{"compound": "orthorhombic PdRu3Si3Zr2", "space_group": "No. 38", "system": "point defect Va(Zr)[0], 36-atom supercell", "method": "r2SCAN", "mean outward relaxation of the nearest neighbours around the defect [Å]": -0.105, "max. displacement of host atoms [Å]": 0.442}
{"compound": "Ti5Te4", "space_group": "I4/m", "system": "neutral Te vacancy, 27-atom cell", "method": "r2SCAN", "mean outward relaxation of the nearest neighbours around the defect [Å]": 0.019, "max. displacement of host atoms [Å]": 0.142}
{"compound": "monoclinic Nb3S8W", "space_group": "No. 8", "system": "point defect Va(S)[0] (site 7 of 8), 36-atom supercell", "method": "rVV10", "mean outward relaxation of the nearest neighbours around the defect [Å]": 0.204, "max. displacement of host atoms [Å]": 0.561}
{"compound": "monoclinic HfNi11P", "space_group": "No. 12", "system": "point defect Va(Ni)[0] (next to 1 Hf, 12 Ni and 1 P), 26-atom supercell", "method": "r2SCAN", "mean outward relaxation of the nearest neighbours around the defect [Å]": -0.005, "max. displacement of host atoms [Å]": 0.122}
{"compound": "monoclinic Ge5SSe5Sn", "space_group": "No. 6", "system": "point defect S(Ge)[0] (site 3 of 5), 24-atom supercell", "method": "r2SCAN", "mean outward relaxation of the nearest neighbours around the defect [Å]": 0.275, "max. displacement of host atoms [Å]": 0.572}
{"compound": "tetragonal AlRh3", "space_group": "No. 127", "system": "point defect Va(Rh)[0] (13-fold site), 32-atom supercell", "method": "r2SCAN", "mean outward relaxation of the nearest neighbours around the defect [Å]": -0.037, "max. displacement of host atoms [Å]": 0.099}
{"compound": "tetragonal Cr4GaNiS8", "space_group": "No. 119", "system": "point defect Ga(Cr)[0], 28-atom supercell", "method": "r2SCAN", "mean outward relaxation of the nearest neighbours around the defect [Å]": 0.036, "max. displacement of host atoms [Å]": 0.077}
{"compound": "rhombohedral Au4Ca3Sn", "space_group": "No. 166", "system": "point defect Va(Ca)[0] (14-fold site), 32-atom supercell", "method": "r2SCAN", "mean outward relaxation of the nearest neighbours around the defect [Å]": -0.109, "max. displacement of host atoms [Å]": 0.596}
{"compound": "rhombohedral Cr3Fe2MgO8", "space_group": "No. 160", "system": "point defect Va(Fe)[0] (4-fold site), 28-atom supercell", "method": "r2SCAN", "mean outward relaxation of the nearest neighbours around the defect [Å]": 0.125, "max. displacement of host atoms [Å]": 0.184}
{"compound": "Sc4PSe2S", "space_group": "P2/m", "system": "neutral Se-on-S antisite, 32-atom cell", "method": "r2SCAN", "mean outward relaxation of the nearest neighbours around the defect [Å]": 0.091, "max. displacement of host atoms [Å]": 0.095}
{"compound": "BaCaZnIn", "space_group": "F-43m", "system": "neutral Ba-on-Ca antisite, 32-atom cell", "method": "r2SCAN", "mean outward relaxation of the nearest neighbours around the defect [Å]": 0.123, "max. displacement of host atoms [Å]": 0.136}
{"compound": "tetragonal PdPt3S4", "space_group": "No. 84", "system": "point defect Va(S)[0], 32-atom supercell", "method": "r2SCAN", "mean outward relaxation of the nearest neighbours around the defect [Å]": -0.080, "max. displacement of host atoms [Å]": 0.224}